DFT results

Compound	Symmetry	Method	Remark	Enthalpy of formation [eV per atom]
RhCu5	R32	MACE-MPA-0 (machine-learned potential)	-	0.02
TiHf2S4Se2	C2/m, #12	optPBE-vdW	doubtful: it includes the strain energy of another functional's geometry	-1.53